Calculated properties

Ir-Bi compound IrBi₄ (I4₁/a), Ir-193 Moessbauer spectrometry; r2SCAN+rVV10; isomer shift against Ir metal (Ir): -0.80 mm/s
cesium iridium zinc hydride (CsIrZnH₆) (P312), Ir-193 Moessbauer spectrometry; DFT (r2SCAN); isomer shift against Ir metal (Ir): 0.19 mm/s
Er-Ir-Ga compound ErIrGa (Pnma), Ir-193 Moessbauer spectrometry; DFT (r2SCAN); isomer shift against Ir metal (Ir): 1.34 mm/s
Fe14NiIr (Cmmm), 193Ir Mössbauer spectrum; DFT (r2SCAN); isomer shift against Ir metal (Ir): 1.10 mm/s
magnesium iridium boride (Mg₂Ir₂B) (Cmmm), Ir-193 Moessbauer spectrometry; DFT (r2SCAN); isomer shift against Ir metal (Ir): 0.02 mm/s
Cr4Rh5Ir4 (I4/m), 193Ir Mössbauer spectrum; DFT (r2SCAN); isomer shift against Ir metal (Ir): 0.76 mm/s
ScTiIr (Pnma), 193Ir Mössbauer spectrum; DFT (r2SCAN); isomer shift against Ir metal (Ir): 2.72 mm/s
Ca-Ir-Sn compound Ca₂IrSn₂ (C2/m), Ir-193 Moessbauer spectrometry; DFT (r2SCAN); isomer shift against Ir metal (Ir): 0.14 mm/s
Sc5Ir2Ga5 (Immm), 193Ir Mössbauer spectrum; DFT (r2SCAN); isomer shift against Ir metal (Ir): 0.67 mm/s
Lu-Rh-Ir compound Lu₂RhIr (Fm3̄m), Ir-193 Moessbauer spectrometry; DFT (r2SCAN); isomer shift against Ir metal (Ir): 1.50 mm/s; quadrupole splitting (Ir): 0.00 mm/s
Sr-Ir-Al compound SrIr₂Al₁₀ (Cmcm), Ir-193 Moessbauer spectrometry; DFT (r2SCAN); isomer shift against Ir metal (Ir): 0.13 mm/s
Hf-Ta-Ir compound HfTaIr₂ (P4/mmm), Ir-193 Moessbauer spectrometry; DFT (r2SCAN); isomer shift against Ir metal (Ir): 0.97 mm/s
Na2PtIr2S6 (C2/m), 193Ir Mössbauer spectrum; DFT (r2SCAN); isomer shift against Ir metal (Ir): -0.66 mm/s
Ca-La-Ir-Ga compound CaLaIrGa (Amm2), Ir-193 Moessbauer spectrometry; DFT (r2SCAN); isomer shift against Ir metal (Ir): 1.87 mm/s
Al₃Ir₂NiScTi₂ (Amm2), Ir-193 Moessbauer spectrometry; DFT (r2SCAN); isomer shift against Ir metal (Ir): 1.51 mm/s
Sr-Ir-Sn compound SrIrSn (C2/m), Ir-193 Moessbauer spectrometry; DFT (r2SCAN); isomer shift against Ir metal (Ir): 0.26 mm/s
Ti8IrAl2 (Immm), 193Ir Mössbauer spectrum; DFT (r2SCAN); isomer shift against Ir metal (Ir): 2.66 mm/s
AgIn₃IrPtY₃ (P6̄), Ir-193 Moessbauer spectrometry; DFT (r2SCAN); isomer shift against Ir metal (Ir): 1.09 mm/s
Zr-Fe-Ir compound Zr₅Fe₄Ir (P4/mmm), Ir-193 Moessbauer spectrometry; DFT (r2SCAN); isomer shift against Ir metal (Ir): 1.44 mm/s
AlCo₂Hf₂Ir₂Zn (P4̄m2), Ir-193 Moessbauer spectrometry; DFT (r2SCAN); isomer shift against Ir metal (Ir): 1.07 mm/s
Ta-Ni-Ru-Ir compound TaNiRuIr (Pmmm), Ir-193 Moessbauer spectrometry; DFT (r2SCAN); isomer shift against Ir metal (Ir): 1.15 mm/s
yttrium scandium iridium silicide (Y₃Sc₃IrSi₂) (P6̄2m), Ir-193 Moessbauer spectrometry; DFT (r2SCAN); isomer shift against Ir metal (Ir): 2.30 mm/s
Hf-Ru-Ir compound Hf₂RuIr (P4/mmm), Ir-193 Moessbauer spectrometry; DFT (r2SCAN); isomer shift against Ir metal (Ir): 1.42 mm/s
La-Ti-Ta-Ir compound LaTiTaIr₂ (I4̄m2), Ir-193 Moessbauer spectrometry; DFT (r2SCAN); isomer shift against Ir metal (Ir): 2.74 mm/s
Ti-Ir-Pt compound Ti₃Ir₂Pt (P4/mmm), Ir-193 Moessbauer spectrometry; DFT (r2SCAN); isomer shift against Ir metal (Ir): 1.41 mm/s
Fe₂GaInIr₂Ti₂ (P4̄m2), Ir-193 Moessbauer spectrometry; DFT (r2SCAN); isomer shift against Ir metal (Ir): 0.62 mm/s
BaIrAl6 (P4/mmm), 193Ir Mössbauer spectrum; DFT (r2SCAN); isomer shift against Ir metal (Ir): 0.88 mm/s
yttrium iridium silicide (YIrSi) (P4/nmm), Ir-193 Moessbauer spectrometry; DFT (r2SCAN); isomer shift against Ir metal (Ir): 0.08 mm/s
iridium oxide (IrO₂) (P4₂/mnm), Ir-193 Moessbauer spectrometry; DFT (r2SCAN); isomer shift against Ir metal (Ir): -0.92 mm/s
Sr2LaIr (P3m1), 193Ir Mössbauer spectrum; DFT (r2SCAN); isomer shift against Ir metal (Ir): 3.31 mm/s
Ba-Ni-Ir-Cu compound BaNiIrCu (R3m), Ir-193 Moessbauer spectrometry; DFT (r2SCAN); isomer shift against Ir metal (Ir): 1.22 mm/s
Ir-Pt-Zn compound IrPt₃Zn₄ (P4/mmm), Ir-193 Moessbauer spectrometry; DFT (r2SCAN); isomer shift against Ir metal (Ir): -0.75 mm/s